| Formula | Symmetry | Case | Theory | Remark | Result |
|---|---|---|---|---|---|
| Pd2GeSi | Pmn21 | - | r2SCAN | - | density of electronic states g(E) within roughly 0.4 eV on either side of the Fermi level 0.261 states/eV per atom |
| TaNbC2 | P-6m2 | V(Nb)[0] defect, 32 atoms per supercell | PBE | doubtful: the k-mesh, or the interpolation on it, may be too coarse | density of electronic states g(E) within roughly 0.4 eV on either side of the Fermi level 0.342 states/eV per atom |
| HfN | P63/mmc | O(i)[0] defect, 36 atoms per supercell | r2SCAN | doubtful: the average over energy may be far from the value at the Fermi level itself, and can even change the other way | density of electronic states g(E) within roughly 0.4 eV on either side of the Fermi level 0.220 states/eV per atom |
| hcp Pt | - | Ru(Pt) defect, 1-in-36 replacement | r2SCAN | doubtful | density of electronic states g(E) within roughly 0.4 eV on either side of the Fermi level 1.500 states/eV per atom |
| Pt2SSe3 | P3m1 | - | LDA (VWN) | - | density of electronic states g(E) within roughly 0.4 eV on either side of the Fermi level 0.241 states/eV per atom |
| Zr3WTiC5 | R3m | V(C)[0] defect (site 5 of 5), 30 atoms per supercell | PBE | doubtful: the cells may differ in a second way, such as a distortion that only some of them made, so their differences needn't come from the stated change | density of electronic states g(E) within roughly 0.4 eV on either side of the Fermi level 0.210 states/eV per atom |
| Ta2N | P-3m1 | - | PBE | - | density of electronic states g(E) within roughly 0.4 eV on either side of the Fermi level 0.399 states/eV per atom |
| CoNi4Al5 | Cmmm | - | LDA | - | density of electronic states g(E) within roughly 0.4 eV on either side of the Fermi level 0.494 states/eV per atom; highest spin magnetic moment among all atomic sites 0.000 μB |